DFT results

When 2H-tantalum disulfide is calculated with r²SCAN+rVV10 (remark: the magnetic order is undecided), the largest site-resolved magnetic moment is 0.30 μ_B, the saturation magnetisation μ_0M_s is 0.14 T, the Fermi-level spin polarization magnitude is 52 % and the energy by which FM order is favored over the best competing order is 3 meV per magnetic atom.
We ran RPBE on fluorite-type purple plague(111) surface and found that its adsorption energy of atomic chlorine at the GGA-RPBE level is -1.49 eV.
We ran r²SCAN+rVV10 on tetragonal BaCu₂O₂ (I4₁/amd, no. 141) and found that its elastic shear modulus is 23 GPa and its E is 64 GPa.
When monoclinic Ba₂O₆ReTl (P2₁/c, no. 14) is calculated with DFT-r2SCAN, the V/N is 16.6 A^3/atom.
We ran DFT-r2SCAN on LaFeGe2O7 (C2) and found that its ρ is 4.92 g/cc, its energy relative to competing phases is 69 meV atom⁻¹ and its atomization energy per atom is 5.51 eV per atom.
We ran DFT-r2SCAN on half-Heusler PtSbSc and found that its V/N is 21.4 A^3/atom.
When orthorhombic Br₃CdIn (Pnma, no. 62) is calculated with DFT-r2SCAN, the V/N is 31.1 A^3/atom.
When monoclinic NO₆Ta₃ (Cc, no. 9) is calculated with r²SCAN+rVV10, the ΔHf is -2.79 eV per atom.
We ran DFT-r2SCAN on hexagonal Hf₂N₆RbZr₃ (P-6m2, no. 187) and found that its ρ is 8.37 g/cc, its atomization energy per atom is 6.67 eV per atom and its electronic DOS g(EF) is 0.18 per eV per atom.
We ran DFT-r2SCAN on CaRu2O6 (P-31m) and found that its largest site-resolved magnetic moment is 1.43 μ_B, its saturation magnetisation μ_0M_s is 0.00 T and its energy by which FM order is favored over the best competing order is -159 meV per magnetic atom.
When tetragonal Be₁₂C₅MgN₂ (I-4m2, no. 119) is calculated with r²SCAN+rVV10, the ρ is 2.55 g/cc, the energy relative to competing phases is 25 meV atom⁻¹ and the atomization energy per atom is 5.34 eV per atom.
When trigonal MgO₈Zn₇(11-20) surface (P3m1, no. 156) is calculated with DFT-r2SCAN, the E_surf is 1.21 J m⁻².